* F-terminated bixbyite Y$_{2}$O$_{3}$(111) (fluorinated, 3.1 bridging F nm⁻²) with an additional 3.1 HF nm⁻² adsorbed, 1.94 nm² cell: r2SCAN+rVV10 (remark: a rebuilt layer, which a real surface needn't reach; from a provisional projection) bond-averaged ICOHP before surface treatment for the surviving backbonds to F and O of a surface Y atom to which the treatment attaches 1 new F -3.60 eV, ICOHP_avg of unbroken back bonds to F and O (modified surface, surface Y bonded to 1 added F) -3.25 eV
* Ti (space group P6$_{3}$/mmc, hexagonal), mode I cleavage on (11$\bar{2}$0), cut between atomic planes 1.47 Å apart: RPBE on rescaled r2SCAN geometries (remark: not checked against measurements; a lower magnetic state may have been missed; in r2SCAN the structure is unstable, or nearly so, even before it's strained) relaxed W$_{sep}$ (1×1 cell, total for the two surfaces) 3.50 J/m^2, sum of the unrelaxed surface energies of the two cleavage faces (γ$_{1}$ + γ$_{2}$) 3.79 J/m^2
* amorphous In-Zn-O with In:Zn = 1:3, O atom (of those within 4 Å) whose 1s level changes most at an O vacancy (charge 0): r2SCAN with a full core hole (remark: such values missed their lab check; a learned potential made the glass; most sites may ionize in a larger cell; some sites aren't minima in HSE06; some sites include a lasting rearrangement of the glass) ⟨ΔE$_{centroid}$⟩ (O K-edge XAS, same atom with defect minus without, mean over the 11 sites bonded to 1 In and 3 Zn) -0.01 eV, O K-edge XAS centroid shift versus the same atom in the defect-free cell, averaged over 7 sites with 4 Zn neighbours -0.06 eV
* SiF$_{4}$ adsorbed on aminated monoclinic HfO$_{2}$(001), with 3.8 bridging NH$_{2}$ and 3.8 bridging OH per nm², coverage 0.95 per nm², intact: ωB97M-V//r2SCAN+rVV10 (remark: not checked against measurements; the surface is metastable, as it has a lower form) electronic adsorption energy ΔE$_{ads}$, exothermic negative -1.34 eV
* carbon interstitial close to the amorphous HfO$_{2}$/amorphous InGaZn$_{4}$O$_{7}$ interface, 4.3 Å into the amorphous HfO2 from interface 1, bonded to 3 O at charge +4, bonded to 1 Hf + 2 O at charge +2: TASK (remark: one site in one model; includes a wider rearrangement of the stack; not converged with the cell's size; the same calculation in HSE06 missed its lab check) effective U for charge state +3 -2.15 eV
* Ru(0001) with no preadsorbed species, band of the torsion of CH3 bonded to Si (mixed with the torsion of CH3 bonded to N; one mode per cell) at the reacting site after the step SiMe3* → SiMe2* + Me* (earlier: SiMe3(NMe2) dissociates at its bond to NMe2), 1.0 nm² cell: rev-vdW-DF2 (remark: such values missed their lab check in r2SCAN+rVV10; the product may have lower forms) vibrational frequency in the harmonic approximation 359 cm-1
* interface model of orthorhombic Hf$_{0.5}$Zr$_{0.5}$O$_{2}$(100) on a-SiO$_{2}$, Hf atom (bonded to 6 O at 2.03 to 2.22 Å; 2.1 Å from the defect's centre; 6.4 Å into the orthorhombic Hf0.5Zr0.5O2 from the interface) at an O vacancy (charge 0; 5.9 Å into the orthorhombic Hf0.5Zr0.5O2 from the interface) in a stack: HSE06 ΔSCF (remark: atoms' shifts narrowly missed their lab check; one small model of the interface; the alloy is an ordered stand-in; the frozen core made Hf's shifts 21% too large in test molecules) defect-induced shift in the Hf 4f binding energy of the same atom -0.67 eV
* TiAl$_{3}$ (space group I4/mmm, tetragonal), bound P–vacancy pair, with the vacancy on the Ti site,: RPBE on rescaled r2SCAN geometries (remark: not checked against measurements) log₁₀ c$_{v}$ for 50% P trapping at 100 °C (c$_{v}$ in vacancies per host atom) -30.4, log₁₀ c$_{v}$ for 50% P trapping at 400 °C (c$_{v}$ in vacancies per host atom) -17.4, log₁₀ c$_{v}$ for 50% P trapping at 800 °C (c$_{v}$ in vacancies per host atom) -11.4